Computed values

Q: What does CCSD(T)//ωB97X-D3(BJ) give for the gas-phase dissociative ionization e⁻ + AlCp → Al⁺ + Cp + 2 e⁻ (remark: not checked against measurements)?
A: The thermochemical threshold E$_{th}$(0 K) is 9.98 eV.

Q: What does ωB97M-V//r²SCAN+rVV10 give for the etch step *ZnF2 + *O + HF(g) + H2O(g) → *ZnF2-F + *O-H + H2O(g) (HF splitting its H-F bond over ZnF2 and O, with H2O as the proton's relay) on fluorinated wurtzite ZnO(0001), with 5.6 bridging F per nm² (1.08 nm² cell) (remark: not checked against measurements; other bonds change too; the polar slab has an unscreened field; the product isn't quite the equation's)?
A: The reaction energy from the separated reactants to the separated products is -0.76 eV, the energy of reaction from the isolated reactants to the adsorbed products, without desorption is -1.87 eV and the desorption energy (E$_{des}$) of the gas-phase product is 1.11 eV.

Q: What does PBE0-D3(BJ) on r²SCAN+rVV10 geometries give for the reaction Si-CH3 + H2 → Si-H + CH4 of one molecule with one Si-CH3 bond in amorphous SiCN:H with a hydrogen content of 39 at.% (simulation cell Si$_{36}$N$_{22}$C$_{28}$H$_{54}$) (lowest located in a site search for this bond type) (remark: barely checked against measurements; the glass is a bond-switching model; probably about 0.2 eV too low, to judge by coupled cluster on molecules)?
A: The energy of the transition state with respect to the separated reactants (free molecule and glass) is 2.56 eV.

Task: estimate the r2SCAN result for an O atom (bonded to 1 In and 2 Ga; 2.68 Å from the defect) at interstitial H (charge -1; as a hydroxyl; nearest metals Zn at 2.4 Å, In at 2.7 Å, In at 2.8 Å, Ga at 2.9 Å and In at 3.1 Å) in amorphous In-Ga-Zn-O (In:Ga:Zn = 2:2:1) (remark: such values missed their lab check; a learned potential made the glass; metals trap two of the electrons, and in HSE06 such forms are almost never as stable as charge +1).
Answer: ¹⁷O quadrupolar coupling constant C_Q -4.64 MHz and quadrupolar asymmetry parameter η$_{Q}$ 0.39

Task: estimate the RPBE//r²SCAN+rVV10 result for the reaction MoOCl4 → MoOCl3* + Cl* (dissociative adsorption) on bare Ir(111) (1.02 nm² cell) (remark: not checked against measurements).
Answer: ΔE$_{rxn}$ from the separated reactants to the product -0.97 eV

Q: What does PBEsol on r²SCAN geometries give for Zr_Al at the (110) APB in rhodium aluminide (RhAl) (space group Pm$\bar{3}$m, cubic) (R = 1/2[1$\bar{1}$1], after in-plane sliding away from the ideal structure) (remark: not checked against measurements)?
A: The segregation energy at the site closest to the fault plane (negative = bound) is -0.593 eV.

Task: estimate the DD-r²SCAN result for iridium at the indium position in cubic indium phosphide (space group F$\bar{4}$3m, cubic) (total spin moment of 2 μB in the 0 charge state and 3 μB in the -1 charge state) (remark: the spin is unsure; such values missed their lab check).
Answer: vertical PL energy, conduction band electron captured by the defect at q = 0 0.26 eV, E$_{abs}$ for electron photoemission to the conduction band from q = -1 (vertical) 0.59 eV, vertical photoluminescence energy for hole capture at charge -1 0.89 eV and vertical absorption energy for exciting a valence band electron to the defect at charge 0 1.22 eV

Q: What does HSE06 on r²SCAN geometries give for an O atom (neighbours Ga at 1.80 Å (which has 4 O), Ga at 1.82 Å (4 O), Ga at 2.34 Å (4 O); 3.01 Å from the defect) at an O vacancy (charge 0; the missing O was bonded to 3 Ga; nearest metals Ga at 1.1 Å, Ga at 1.7 Å, Ga at 2.6 Å, Ga at 3.1 Å and Ga at 3.5 Å) in amorphous Ga$_{2}$O$_{3}$ (remark: such values missed their lab check; a learned potential made the glass)?
A: The ¹⁷O quadrupolar coupling constant C_Q is 5.75 MHz and the quadrupolar asymmetry parameter η$_{Q}$ is 0.75.

Q: What does r²SCAN on r²SCAN+rVV10 geometries give for a C atom (bonded to 2 H, C and Ga; one of 3 alike) of intact adsorbed GaEt3 on Mo(110) with one threefold-site O atom per two top-layer Mo atoms (2×1 periodicity) (coverage 0.89 × 10¹⁴ cm⁻²) (remark: at best metastable, as a reacted form is lower)?
A: The Bader effective charge of carbon in the ground state is -0.33 e, the C Bader charge (core-hole state, incl. hole charge) is -1.16 e, the change in adsorbate Bader electron population from the ground state to the core-hole state (overestimates electron transfer) is 0.31 and the spread of initial-state C 1s binding-energy shifts over like sites (maximum minus minimum) is 0.32 eV.

Q: What does B2GP-PLYP-D3(BJ)//ωB97X-D3(BJ) give for the dissociation of gaseous GaCl(NH$_{2}$) into GaCl and NH$_{2}$ (remark: not checked against measurements)?
A: The bond strength (BDE, 0 K) is 1.37 eV.

Q: What does r2SCAN give for Cl substituting for Mo at the metastable form of the coincidence interface of tetragonal MoSi2(110) with O-terminated α-quartz SiO2(0001) (minimum-energy site, areal solute density 1/1.59 nm⁻², commensurate 9:7 surface cells, θ = 19°, ε(SiO$_{2}$) = 4.4%, 4%) (remark: an idealized interface, with no sites tried inside the SiO2; the partner has distorted; the clean interface may be only metastable; a lower, rearranged form isn't counted; the host has moments that may be an artifact)?
A: The closest Cl-Si separation at the solute atom is 2.22 angstrom, the closest Cl-Mo separation at the solute atom is 2.64 angstrom, the closest Cl-O separation at the solute atom is 3.03 angstrom, the atoms-in-molecules (AIM) charge of the Cl solute atom is -0.74 e and the Voronoi volume V$_{V}$ of solute Cl is 21.6 Å3.

Q: What does ωB97M-V//ωB97X-D3(BJ) give for gaseous TiOCl (name: chlorooxotitanium) (remark: not checked against measurements)?
A: The adiabatic ionization energy is 8.17 eV, the vertical electron affinity EA_v is 1.31 eV, the adiabatic electron affinity is 1.43 eV and the VDE of the anion is 1.52 eV.

Q: What does PW6B95-D3(BJ)//ωB97X-D3(BJ) give for the reactant complex of the gas-phase abstraction Rh(cod)Cp + OH → Rh(cyclo[CH2CH2CHCHCH2CHCHCH])Cp + H2O (doublet; cod: 1,5-cyclooctadiene) (remark: not checked against measurements)?
A: The 298 K enthalpy referenced to the isolated reactants is -69.4 kJ/mol.

Q: What does a collision-limit estimate on CCSD(T)//PBE0-D3(BJ) with Lindemann falloff give for the gas-phase reaction SiCl3N(C(CH3)(NCH3))(CH3) → SiCl3N(C(CH3)(N))(CH3) + CH3 (remark: not checked against measurements)?
A: The lg(k$_{upper}$ / s⁻¹) at 300 °C, 100 Pa of N$_{2}$ is -12.5.

Q: What does ωB97M-V/SMD//B3LYP-D4 give for the first intermediate in the aqueous cleavage of the Si-O bond of Si(OSiH3)2(NH2)-OSiH3 (a cluster model of silicon oxynitride) by HF2⁻ (3 further explicit waters, etchant at 1 mol/L, associative path; at this point: adduct)?
A: The WBI(Si–O_leaving) is 0.67, the IAO charge on the central Si atom is 1.88 e, the IAO-derived partial atomic charge on the O being displaced is -1.01 e and the Wiberg bond order of the new Si–F bond is 0.47.

Q: What does optB88-vdW//rev-vdW-DF2 give for ZrCpCl2 adsorbed on Si-terminated ZrSi2(021) (axes c < a < b) (remark: the same calculation in rev-vdW-DF2 missed its lab check)?
A: The E$_{f}$ (vs. Zr(s), CH$_{4}$(g), HCl(g), H$_{2}$(g)) is -0.70 eV.

Task: estimate the ωB97M-V//ωB97X-D3(BJ) result for gaseous GaCl2(NHMe2) (name: dichloro(dimethylamine)gallium) (remark: not checked against measurements).
Answer: adiabatic electron affinity 2.34 eV

Task: estimate the r²SCAN+rVV10 result for monoclinic (P21/c) ZrO2 with La on 12.5% of the cation sites and compensating vacancies on 3.12% of the O sites, with the dopants filling adjacent cation planes in turn, normal to the polar phase's a axis (unstrained Zr$_{28}$La$_{4}$O$_{62}$ supercell).
Answer: effective coordination of La atoms 6.4, average bond distance of La to its bonded neighbors 2.406 angstrom, effective coordination of Zr atoms 6.4, average bond distance of Zr to its bonded neighbors 2.136 angstrom, effective coordination of O atoms 3.2 and average bond distance of O to its bonded neighbors 2.150 angstrom

Q: What does PBE0-D3(BJ)//ωB97X-D3(BJ) give for the gas-phase dissociative ionization e⁻ + MeNO2 → CH2NO2 + H⁺ + 2 e⁻ (parent molecule: nitromethane)?
A: The thermochemical threshold E$_{th}$(0 K) is 17.77 eV.

Task: estimate the PBE0-D3(BJ)//ωB97X-D3(BJ) result for gaseous MnMe(CO)4 (name: tetracarbonyl(methyl)manganese) (remark: not checked against measurements; a ground state's spin is unsure).
Answer: adiabatic ionization energy 7.94 eV

Task: estimate the r2SCAN result for amorphous indium gallium oxide (In:Ga = 2:1 in atomic ratio) with interstitial oxygen (at a site where it rests at charge 0 as a peroxide ion, with O bonded to Ga at 1.96 Å, Ga at 2.23 Å, and O bonded to Ga at 1.96 Å, In at 2.28 Å, Fermi level at the conduction band minimum, against ½O2) (remark: a learned potential made the glass; not checked against measurements, and a related check on crystals missed; a single hole may be bound too weakly; one site in one model).
Answer: E^f (q = -1) 0.51 eV

Task: estimate the rev-vdW-DF2 result for the reaction Hf(N(CH3)2)2* → Hf(CH3NCH2)(N(CH3)2)* + H* on Si-terminated HfSi(210) (axes b < c < a) (remark: the barrier may be too low, as DFT didn't follow the whole path).
Answer: length of the breaking C-H bond in the transition state 1.56 angstrom, rigid-slab imaginary frequency at the first-order saddle point, given as a positive number 1087 cm⁻¹, net charge on the adsorbate at the saddle point (Bader partitioning) -0.18 e and zero-point energy correction to the forward activation energy -0.15 eV

Q: What does r²SCAN+rVV10 give for Sn(NMe2)4 adsorbed on bare NiSi(010), in the setting Pnma, whose b is the shortest axis (molecularly adsorbed at 0.44 per nm²) (remark: the thin slab distorts; the surface is metastable, as it has a lower form; at best metastable, as a reacted form is lower in r2SCAN+rVV10)?
A: The deformation energy of the surface is 0.40 eV, the adsorbate contribution to the deformation energy is 2.22 eV, the adsorbate-slab interaction energy, excluding deformation energies is -5.35 eV and the adsorption energy contribution from nonlocal vdW correlation is -1.04 eV.

Q: What does HSE06 give for an O atom (bonded to 3 Sn at 1.98 to 2.05 Å; 0.9 Å into the rutile SnO2 from the interface) in a stack of amorphous SiO2 on rutile SnO2(101) (remark: one small model of the interface)?
A: The q_O (IAO, ground state) is -0.89 e.

Q: What does ωB97M-V//ωB97X-D3(BJ) give for gas-phase elimination of an atomic fluorine anion from SnF$_{2}$(OH)$_{2}$⁻ to leave SnF(OH)$_{2}$ (remark: not checked against measurements)?
A: The energy of dissociation at 0 K is 3.11 eV.

Task: estimate the ωB97X-D3(BJ) result for gaseous OsBr⁻ (quintet, anion of: osmium monobromide).
Answer: r(Os-Br) 2.515 angstrom

Q: What does LAK + Boltzmann transport with a constant mean free path give for Pb$_{2}$Bi$_{2}$Te$_{5}$ (space group P$\bar{3}$m1, trigonal) (geometry optimized at the r²SCAN level) (remark: not checked against measurements; without dispersion, so weakly bound layers or chains may lie too far apart; its Fermi surface is small, so slight doping could change this greatly; it has a gap, or nearly one, in some functional, so may be no metal)?
A: The orbital contribution to the transverse MR ratio (3-axis avg., B·λ = 100 T·nm) is 20 %, the orbital contribution to the transverse MR ratio (3-axis avg., B·λ = 1000 T·nm) is 430 %, the relative resistivity change from orbital motion in a longitudinal magnetic field, averaged over three axes at Bℓ = 100 T nm is 12 % and the relative resistivity change from orbital motion in a longitudinal magnetic field, averaged over three axes at Bℓ = 1000 T nm is 94 %.

Task: estimate the RPBE ΔSCF on r²SCAN+rVV10 geometries result for a C atom (in C2CoNO3; bonded to O and Co; one of 2 alike) of reacted Co(CO)3(NO) (split into C2CoNO3 (on Co and Si) and CO (on Co)) on (111)-oriented CoSi$_{2}$ with a bare surface ending in the atomic planes Si, Co, Si (coverage 0.91 × 10¹⁴ cm⁻²) (remark: its lab check passed, but had no case like this; other products may be lower).
Answer: C 1s BE (vs. E$_{F}$, one-point calibration to experiment) 286.18 eV

Task: estimate the PBEsol result for rutile TiO$_{2}$ with 1 Ti replaced by La and 1 O by F in a supercell of 16 formula units (most stable configuration found, fully relaxed cell, monoclinic Cm, parent rutile axes with a ≤ b, monodomain, constant strain, T = 0 K) (remark: the same calculation in r2SCAN+rVV10 missed its lab check; the rutile cell is partly reconstructed; the rutile cell can't hold a distortion that may lower it; a very soft mode makes the permittivity uncertain along one axis; the cell is polar, so this may be a frozen ferroelectric's response; undoped rutile TiO2 comes out much too soft).
Answer: lowest principal static dielectric constant 48.3, middle eigenvalue of ε$_{static}$ 248 and largest principal zero-frequency dielectric constant 456

Task: estimate the harmonic transition-state theory on RPBE//rev-vdW-DF2 result for the reaction Al(N(CH3)2)(CH3)* → Al(N(CH3)2)* + CH3* on W(110).
Answer: log10 k$_{fwd}$ (s⁻¹) at 200 °C 2.3, log10 k$_{fwd}$ (s⁻¹) at 300 °C 3.9, log10 k$_{fwd}$ (s⁻¹) at 400 °C 5.0 and log10 of the backward rate constant in site⁻¹ s⁻¹ at 300 °C and unit coverages 6.1

Q: What does PBEsol ΔSCF on r²SCAN+rVV10 geometries give for an Al atom (bonded to O and 2 C, and to 2 Ru of the surface) of intact adsorbed AlMe2(OiPr) on clean (110)-oriented RuAl surface (coverage 1.00 × 10¹⁴ cm⁻²) (remark: not checked against measurements; at best metastable, as a reacted form is lower)?
A: The core-level Al 2p3/2 binding-energy shift (relative to Al bonded to O and 2 C in gaseous AlMe2(OiPr), after adding the adsorbate-free surface's work function) is -1.90 eV.

Task: estimate the RPBE at r²SCAN's lattice result for a defect pair of magnesium at the hafnium position and a hydrogen interstitial in monoclinic hafnium oxide (space group P2$_{1}$/c, monoclinic) (C1-symmetric defect with net charge -1).
Answer: bond length r(H–O) in the defect centre 1.008 angstrom and H···A distance (A = nearest acceptor faced by the defect H, here O) 1.646 angstrom